{"formula": "Ir₄Cu", "sg": "I4/m", "case": "(101) facet, 9.6 Å film", "xc": "DFT (r2SCAN)", "average nearest-neighbor distance [angstrom]": 2.568, "film thickness (nucleus to nucleus) [angstrom]": 8.601, "shortest interatomic distance [angstrom]": 2.490}
{"formula": "TaNiGa", "sg": "I4mm", "xc": "PET-OMat-S (machine-learned potential)", "mean atomic volume [Å3/atom]": 14.3}
{"formula": "4H hexagonal metallic silver", "case": "Zn_Ag center (site 2 of 2), 1 in 36", "xc": "HSE12s", "electronic density of states near the Fermi level (within about 0.4 eV) [states/eV per atom]": 0.212}
{"formula": "Mg₃S₂Se", "sg": "Immm", "case": "(010) facet, 5.3 Å film", "xc": "hybrid DFT (HSE06)", "surface energy [J/m^2]": 0.34}
{"formula": "CdZn₅O₆", "sg": "C222", "case": "Vac_Zn⁰ center (site 2 of 3), 24-atom cell", "xc": "r2SCAN0", "theoretical gap between the highest occupied and lowest unoccupied levels [eV]": 1.840, "net spin magnetic moment per cell [μB]": 2, "largest local magnetic moment (spin contribution) [μB]": 0.520}
{"formula": "ZrPt4Pd", "sg": "Cmcm", "case": "(010) surface, 5.9 Å film", "xc": "TASK", "electronic density of states near the Fermi level (within about 0.2 eV) [states/eV per atom]": 0.700}
{"formula": "ZrPdSn", "sg": "P6₃/mmc", "xc": "hybrid DFT (HSE06)", "electronic density of states near the Fermi level (within about 0.2 eV) [states/eV per atom]": 0.595}
{"formula": "Zr₄Au₂ZnHg", "sg": "Cmmm", "xc": "SOGGA", "remark": "doubtful: it includes the strain energy of another functional's geometry", "Zr₂AuZn–Zr₂AuHg mixing energy (I4/mmm endmembers as reference) [meV atom⁻¹]": 6.795}
{"formula": "CoPdNi₂", "sg": "I-4m2", "case": "(100) facet, 8.9 Å film", "xc": "rMS-RPBEl", "electronic density of states near the Fermi level (within about 0.2 eV) [states/eV per atom]": 0.925, "spin polarisation near the Fermi level [%]": -74.69, "largest local magnetic moment (spin contribution) [μB]": 2.106}
{"formula": "IrCoNi₄Al₆", "sg": "I4mm", "case": "Co_Ni⁰ center (site 1 of 4), 24-atom cell, from the pure elements", "xc": "r2SCAN+rVV10", "formation energy E_f [eV]": 0.09}
{"formula": "SrPtGa₆", "sg": "P4/mmm", "case": "Pt_Ga⁰ center (5-fold site), 32-atom cell", "xc": "hybrid DFT (HSE06)", "electronic density of states near the Fermi level (within about 0.4 eV) [states/eV per atom]": 0.283}
{"formula": "Fe₅Co₄", "sg": "I4/mmm", "xc": "MACE-MPA-0 (machine-learned potential)", "ΔEf [eV per atom]": -0.02}